BLYP predicts that Hf₂Ta₃Nb₃C₈ [C2/m] has a DOS within ~0.4 eV of E_F of 0.331 states/eV per atom.

DFT-r2SCAN gives Si substituting for O in RuO2 [Pa-3] (6.25% Si) a DOS within ~0.4 eV of E_F of 0.528 states/eV per atom.

HSE12s predicts that Hg_In in SrScPt₂In [I4̄m2] (1 in 5) has a DOS within ~0.4 eV of E_F of 0.500 states/eV per atom.

DFT-PBEsol predicts that v_Ca[0] in Ca₂RhPt₃Sn₄ [P4̄m2] (30-atom cell) has a DOS within ~0.4 eV of E_F of 0.465 states/eV per atom.

DFT-HSE06 predicts that Ag_Rh (next to 3 Ir and 9 Rh) in IrRh₄ [R3̄m] (1 in 28) has a DOS within ~0.4 eV of E_F of 0.878 states/eV per atom.

DFT-r2SCAN gives Au_Pt (site 1 of 2) in TiAl3-type VPt₃ (1 in 24) a DOS within ~0.4 eV of E_F of 0.808 states/eV per atom, a near-E_F spin polarization of 37.72 %, a M_tot per cell of 8.691 μ_B and a largest atomic spin magnetic moment of 1.429 μ_B.

DFT-HSE06 gives In_Au (next to 8 Au and 4 Cu) in Au₄Cu [I4/mmm] (1 in 20) (remark: doubtful: the k-mesh, or the interpolation on it, may be too coarse) a DOS within ~0.4 eV of E_F of 0.223 states/eV per atom.

DFT-HSE06 predicts that Va_Si[0] in V₅Ga₂Si [Fmmm] (32-atom cell) has a DOS within ~0.4 eV of E_F of 0.444 states/eV per atom.